{"compound": "Ge3C", "space_group": "P-4m2, no. 115", "method": "OFR2", "remark": "doubtful: it includes the strain energy of another functional's geometry", "ΔE_mix vs. Fd-3m Ge and Fd-3m C [meV atom⁻¹]": 484.8}